Calculated properties

## Li2Pt3B in P4332, (221) surface
r2SCAN meta-GGA results
specific surface energy: 1.44 J/m^2

## Pb3BiP3O12 in No. 9
the study of doping limits (r²SCAN, against HSE06's band edges) results
depth of the n-type pinning level below the bottom of the conduction band: 2.49 eV
p-type pinning level E_pin − E_VBM: 1.38 eV

## double perovskite MoErSr2O6
HSE06 hybrid DFT results
remark: 4f levels left out
calculated energy band gap: 1.21 eV

## Zr4MoZn3 in Cmmm
r2SCAN meta-GGA results
volume per atom: 18.5 Å3/atom

## Rh2Sc5 in No. 15
r2SCAN meta-GGA results
formation energy per atom: -0.62 eV/atom

## perovskite-type TaRbO3
r2SCAN meta-GGA results
crystal density: 7.96 g/cm³
formation energy with respect to competing phases: 24 meV atom⁻¹
crystal binding energy relative to isolated atoms: 6.25 eV/atom

## Ca5Sn2As6 in Pbam, C on As's site
a hydrogen-like model (on r²SCAN+rVV10's band mass) results
remark: a hydrogen-like estimate
depth of the deepest energy level introduced by carbon: 0.01 eV
ionisation energy of the C acceptor (E_A − E_VBM): 0.01 eV

## SbSiTe3(0001) surface in No. 148
r²SCAN+D4 results
valence band maximum below the vacuum level: 4.95 eV

## Ta6Mo5Fe in Immm, (011) surface
r2SCAN meta-GGA results
work function Φ: 3.91 eV

## chalcopyrite-type FeAgS2
r2SCAN meta-GGA results
maximum on-site magnetic moment: 3.39 μ_B
saturation magnetization: 0.00 T
lowest energy among non-FM spin configurations, referenced to FM: -484 meV per magnetic atom

## cubic La2O3 in No. 206
r2SCAN meta-GGA results
formation energy per atom: -3.68 eV/atom
lab value: La2O3 (A-type hexagonal, P-3m1): formation enthalpy -1793.7 kJ/mol

## GaPdV6 in No. 200
r2SCAN meta-GGA results
crystal density: 7.26 g/cm³
formation energy with respect to competing phases: 21 meV atom⁻¹
crystal binding energy relative to isolated atoms: 4.57 eV/atom
total DOS at the Fermi energy: 1.02 per eV per atom